Simulation summary

Al8PdTi2 in P4/mmm, no. 123 / r2SCAN+SOC / density of states within about 0.4 eV of the Fermi level 0.451 states/eV per atom
ZnPrSbO in P4/nmm, no. 129 / PET-OMat-S (machine-learned potential) / volume 21.3 Å³/atom